Computed values

Within r2SCAN, KBa2Al2F11 (I4/mmm) is found to have a F 2p PDOS per atom integrated over occupied states of 5.7 and a fluorine 2p band centre (filled states only, valence band top at zero) of -1.30 eV.
Within r2SCAN+rVV10, C14H8CuN4S2 (C2/c) is found to have a H 1s PDOS per atom integrated over occupied states of 0.7, a hydrogen 1s band centre (filled states only, valence band top at zero) of -6.43 eV, a S 3p PDOS per atom integrated over occupied states of 4.3 and a sulfur 3p band centre (filled states only, valence band top at zero) of -2.09 eV.
Within r2SCAN+rVV10, rhombohedral Hf4CaSe8 (R-3m) is found to have a Hf 5d PDOS per atom integrated over occupied states of 2.8, a Se 4p PDOS per atom integrated over occupied states of 4.6 and a Se 4p-band center vs. E_F (occupied states) of -4.01 eV.
Within r2SCAN+rVV10, monoclinic TbNd2Cs3Te6 (C2/m) is found to have a Cs 5p PDOS per atom integrated over occupied states of 6.0, a cesium 5p band centre (filled states only, valence band top at zero) of -8.60 eV, a Nd 5d PDOS per atom integrated over occupied states of 1.8, a Tb 5d PDOS per atom integrated over occupied states of 1.8, a Te 5s PDOS per atom integrated over occupied states of 1.7 and a tellurium 5s band centre (filled states only, valence band top at zero) of -10.07 eV.
Ir2GeSi (P21/m) was studied in r2SCAN, where its Si 3p PDOS per atom integrated over occupied states equals 2.6 and its Si 3p-band center vs. E_F (occupied states) equals -4.55 eV.
Hf4VN4 (I4/m) was studied in r2SCAN, where its Hf 5d PDOS per atom integrated over occupied states equals 2.5, its Hf 5d-band center vs. E_F (occupied states) equals -4.15 eV, its V 3d PDOS per atom integrated over occupied states equals 3.7, its V 3d-band center vs. E_F (occupied states) equals -1.86 eV, its N 2p PDOS per atom integrated over occupied states equals 4.1 and its N 2p-band center vs. E_F (occupied states) equals -5.79 eV.
monoclinic NpCrNa2O6 (P21/c) was studied in r2SCAN+U, where its O 2p PDOS per atom integrated over occupied states equals 4.7 and its oxygen 2p band centre (filled states only, valence band top at zero) equals -3.15 eV.
Bi2O2(TeO3) (Aem2) was studied in r2SCAN+rVV10, where its Bi 6s PDOS per atom integrated over occupied states equals 1.8, its bismuth 6s band centre (filled states only, valence band top at zero) equals -7.88 eV, its Bi 6p PDOS per atom integrated over occupied states equals 1.3, its bismuth 6p band centre (filled states only, valence band top at zero) equals -3.55 eV, its Te 5s PDOS per atom integrated over occupied states equals 1.3 and its tellurium 5s band centre (filled states only, valence band top at zero) equals -8.47 eV.
cubic Al3Fe5 (Im-3m) was studied in r2SCAN, where its Fe 3d PDOS per atom integrated over occupied states equals 6.8, its Fe 3d-band center vs. E_F (occupied states) equals -2.69 eV, its Al 3p PDOS per atom integrated over occupied states equals 2.6 and its Al 3p-band center vs. E_F (occupied states) equals -4.07 eV.
Within r2SCAN, hexagonal SnPtCa (P-62m) is found to have a Pt 5d PDOS per atom integrated over occupied states of 9.3, a Pt 5d-band center vs. E_F (occupied states) of -3.32 eV, a Sn 5s PDOS per atom integrated over occupied states of 1.6, a Sn 5s-band center vs. E_F (occupied states) of -7.54 eV, a Sn 5p PDOS per atom integrated over occupied states of 3.1 and a Sn 5p-band center vs. E_F (occupied states) of -3.01 eV.
Ba2Co12Si7 (P-6) was studied in r2SCAN, where its Ba 5p PDOS per atom integrated over occupied states equals 5.9, its Ba 5p-band center vs. E_F (occupied states) equals -12.70 eV, its Co 3d PDOS per atom integrated over occupied states equals 8.0, its Co 3d-band center vs. E_F (occupied states) equals -1.92 eV, its Si 3p PDOS per atom integrated over occupied states equals 3.1 and its Si 3p-band center vs. E_F (occupied states) equals -3.83 eV.
Within r2SCAN, monoclinic Sn4Sc3Ba2 (P21/c) is found to have a Ba 5p PDOS per atom integrated over occupied states of 6.0, a Ba 5p-band center vs. E_F (occupied states) of -13.68 eV, a Sc 3d PDOS per atom integrated over occupied states of 1.7, a Sc 3d-band center vs. E_F (occupied states) of -1.45 eV, a Sn 5s PDOS per atom integrated over occupied states of 1.5 and a Sn 5s-band center vs. E_F (occupied states) of -7.25 eV.
Ti2Mn2RuIrSi2 (P-4m2) was studied in r2SCAN, where its Ti 3d PDOS per atom integrated over occupied states equals 2.9, its Ti 3d-band center vs. E_F (occupied states) equals -2.49 eV, its Mn 3d PDOS per atom integrated over occupied states equals 6.1, its Mn 3d-band center vs. E_F (occupied states) equals -1.27 eV, its Ru 4d PDOS per atom integrated over occupied states equals 7.5 and its Ru 4d-band center vs. E_F (occupied states) equals -3.05 eV.
tetragonal CuBiTeO6 (P42nm) was studied in r2SCAN+U, where its Bi 6s PDOS per atom integrated over occupied states equals 1.4, its Bi 6s-band center vs. E_F (occupied states) equals -8.99 eV, its Bi 6p PDOS per atom integrated over occupied states equals 1.1, its Bi 6p-band center vs. E_F (occupied states) equals -5.39 eV, its Cu 3d PDOS per atom integrated over occupied states equals 9.2 and its Cu 3d-band center vs. E_F (occupied states) equals -4.31 eV.
triclinic C24H40CoN2Si2 (P-1) was studied in r2SCAN+rVV10, where its Si 3p PDOS per atom integrated over occupied states equals 1.5, its silicon 3p band centre (filled states only, valence band top at zero) equals -4.87 eV, its C 2p PDOS per atom integrated over occupied states equals 3.1 and its carbon 2p band centre (filled states only, valence band top at zero) equals -6.31 eV.
Within r2SCAN, orthorhombic ZnPt2NiSc2 (Ibam) is found to have a Sc 3d PDOS per atom integrated over occupied states of 1.8, a Sc 3d-band center vs. E_F (occupied states) of -2.55 eV, a Ni 3d PDOS per atom integrated over occupied states of 8.9, a Ni 3d-band center vs. E_F (occupied states) of -1.45 eV, a Pt 5d PDOS per atom integrated over occupied states of 9.1 and a Pt 5d-band center vs. E_F (occupied states) of -3.89 eV.